Computed values

Ag-decorated Σ9 (114)[1-10] symmetric tilt grain boundary in bcc Mo, substitutional at Mo site, 2.37 solute atoms/nm² by r2SCAN + Landauer transport (remark: this method missed its lab check on pure metals' clean boundaries; may not be converged) => segregation-induced change in GB specific resistance 0.046 fΩ m², ASR (area-specific resistance) 0.937 fΩ m², average electron reflection coefficient 53.5 %, area-normalized Landauer conductance 0.5709 ×10¹⁵ S/m²